First-principles data

Formula, Space group, Case, Theory, Result
Ca3Cu2O4Cl2, I4/mmm, "ε_[001] = -2.4%, uniaxial", PET-OMat-S (machine-learned potential), "energy relative to the unstrained cell 1.029 meV/atom; uniaxial stress, positive in tension -1.056 GPa"
Ge5Si3, P3m1, "ε_[1-100] = +1.2%, uniaxial", PET-MAD-S 1.6 (machine-learned potential), "energy relative to the unstrained cell 1.115 meV/atom; uniaxial stress, positive in tension 1.393 GPa"
WMo3N4, P-3m1, "+4.5% (0001) biaxial strain, out-of-plane dimension fixed", PET-OMat-S (machine-learned potential), "energy relative to the unstrained cell 93.51 meV/atom; mean in-plane stress, positive in tension 29.15 GPa"
MgPb2S2Se, Immm, biaxially strained by -3.6% in the (001) plane, DFT-LDA, "energy relative to the unstrained cell 24.64 meV/atom; mean in-plane stress, positive in tension -4.912 GPa"
NbO2, I41/amd, "ε_[001] = -1.5%, uniaxial", MACE-MPA-0 (machine-learned potential), "energy relative to the unstrained cell 1.372 meV/atom; uniaxial stress, positive in tension -2.256 GPa"
RuNiGe2, P21, "-2.4% biaxial strain in the (010) plane, other dimensions held", PET-OMat-S (machine-learned potential), "energy relative to the unstrained cell 18.59 meV/atom; mean in-plane stress, positive in tension -9.676 GPa"
β-Ag2Te, P21/c, biaxially strained by -0.75% in the (001) plane, SevenNet-l3i5 (machine-learned potential), "energy relative to the unstrained cell 0.524 meV/atom; mean in-plane stress, positive in tension -0.475 GPa"
WReSSe3, -, "2D sheet, in-plane εxx = εyy = -1.5%", MACE-MPA-0 (machine-learned potential), "energy relative to the unstrained cell 8.122 meV/atom; mean in-plane stress, positive in tension -2.830 N/m"
W3MoO12, P4mm, biaxially strained by -0.8% in the (001) plane, PET-OMat-S (machine-learned potential), "energy relative to the unstrained cell 2.590 meV/atom; mean in-plane stress, positive in tension -3.618 GPa"
Ga3AsP2O12, C2, biaxially strained by -1.6% in the (001) plane, r2SCAN meta-GGA, "energy relative to the unstrained cell 2.099 meV/atom; mean in-plane stress, positive in tension -1.201 GPa"
4H-SiC, -, biaxially strained by +0.75% in the (0001) plane, Vashishta (force field), "energy relative to the unstrained cell 1.614 meV/atom; mean in-plane stress, positive in tension 3.295 GPa"
TaWMo, Fmm2, biaxially strained by +3% in the (001) plane, EAM (force field), "energy relative to the unstrained cell 35.62 meV/atom; mean in-plane stress, positive in tension 10.92 GPa"